Simulation summary

Crystal; Symmetry; System; experiment; Method; Remark; Result
orthorhombic CrNbO4; Pnc2; -; -; r2SCAN+rVV10; -; V/N 10.6 Å3/atom
rhombohedral CuBe8C4; R3m; -; -; r2SCAN+rVV10; -; V/N 7.6 Å3/atom
tetragonal InAlP2; I-42d; -; Al0.5In0.5P (alloy, F-43m): smallest direct gap 2.61 eV (film, 6e+17 carriers per cm³, p-type cladding layer in laser structure, photoreflectance); DFT-HSE06; -; computed direct band gap 2.35 eV
FeAuF6; I4/m; -; -; r2SCAN+U; -; V/N 16.4 Å3/atom
monoclinic Li5SrBeN3; C2/m; -; -; DFT-r2SCAN; -; computed energy gap 1.29 eV
La2RhI2; R-3m; -; -; r2SCAN+rVV10; -; computed energy gap 0.00 eV
CaNiO3; Pnma; -; -; r2SCAN+U; -; E_form -1.83 eV per atom
LaOF; P42/mmc; -; LaOF (phase not stated): density 6.02 g/cm³; DFT-HSE06; -; "computed direct band gap 5.48 eV; calculated density 6.13 g/cm³; decomposition energy ΔE_d (compound minus competing phases) 124 meV per atom"
KSnAs; P63mc; -; -; DFT-PBE; -; "calculated density 3.94 g/cm³; E_coh per atom 2.74 eV per atom"
orthorhombic Mg3SiSe4Cl2; Pnma; -; -; DFT-HSE06; -; computed energy gap 3.80 eV
orthorhombic CrO2H; Pnnm; -; Cr2O3(H2O) (phase not stated): formation enthalpy -360 kcal/mol (298 K); DFT-PBE; -; E_form -1.60 eV per atom
triclinic PN2H; P1; -; -; DFT-HSE06; -; computed direct band gap 5.64 eV
orthorhombic Ba2AgO3Br; Cmcm; -; -; DFT-r2SCAN; -; E_form -1.88 eV per atom
rhombohedral NaMn3Te4; R-3m; -; -; DFT-r2SCAN; the magnetic order is undecided; "maximum local magnetic moment 4.34 μ_B; magnetic polarization J 0.00 T; absolute spin polarisation at the Fermi level 0.0 %; energy of the lowest non-ferromagnetic order relative to the ferromagnetic state -18.2 meV per magnetic atom"
tetragonal Sr2La7Fe2N9; I4/mmm; -; -; DFT-r2SCAN; -; net magnetic moment μ 0.00 Bohr magnetons per atom
NiFe2TcO6; R32; -; -; r2SCAN+U; -; computed energy gap 1.66 eV
Na(NH3)BH4; Cc; no spin; -; DFT-r2SCAN; -; "calculated density 0.90 g/cm³; E_coh per atom 3.19 eV per atom"
TlTbF6; Amm2; ion: F, by: vacancy; -; the learned potential PET-OMat (on structures that it relaxed and DFT didn't); -; "E_m for F vacancy migration (ML potential) 0.21 eV; E_m(V_F) for 3D percolation (MLIP) 0.32 eV"
cubic Ba2CaI6; Fm-3m; -; -; r2SCAN+rVV10; -; V/N 41.1 Å3/atom
orthorhombic CaPtP; Pmc21; -; -; DFT-r2SCAN; -; E_form -1.29 eV per atom
orthorhombic RhSbTe; Pmn21; -; -; DFT-HSE06; -; computed energy gap 0.00 eV
PbSb2O6; P-31m; -; -; r2SCANh; -; "computed direct band gap 3.78 eV; calculated density 6.91 g/cm³; decomposition energy ΔE_d (compound minus competing phases) -82 meV per atom"
KBa2FeSe4; I-42m; -; -; DFT-r2SCAN; -; "maximum local magnetic moment 3.68 μ_B; magnetic polarization J 0.00 T; energy of the lowest non-ferromagnetic order relative to the ferromagnetic state -3 meV per magnetic atom"
mikasaite (Fe2(SO4)3); -; -; -; r2SCAN+U; -; bulk modulus K 52 GPa